DFT results

Neutral antisite tantalum on the barium sublattice (Ta_{Ba}) in rhombohedral TaBiBa2O6 (40-atom supercell) was studied in r2SCAN+D3(BJ)-ATM, where its net spin magnetisation per cell equals 1 μB and its max. atomic spin moment ms equals 0.083 μB.
Within r²SCAN, the (11-20) facet of SnAuNiSb (P3m1, #156) (10.3 Å thick film) is found to have an average nearest-neighbor distance of 2.575 Å, a film thickness measured between the outermost atomic centers of 8.346 Å and a minimum atomic pair distance r_min of 2.482 Å.